{"formula": "amorphous InGaZnO4 generated with a cooling rate of 270 K/ps", "case": "O atom (bonded to 2 Ga and 1 Zn; 2.58 Å from the defect) at an O vacancy holding one H (charge -1; as H on metal; the missing O was bonded to 2 In and 1 Ga; nearest metals Ga at 1.6 Å, In at 2.1 Å, In at 2.7 Å, Ga at 3.5 Å and Ga at 3.6 Å)", "xc": "DFT (r2SCAN)", "remark": "such values missed their lab check; a learned potential made the glass; it may ionize in a larger cell; metals trap two of the electrons, and in HSE06 such forms are almost never as stable as charge +1", "quadrupole coupling C_Q of ¹⁷O [MHz]": 5.54, "field-gradient asymmetry η": 0.68}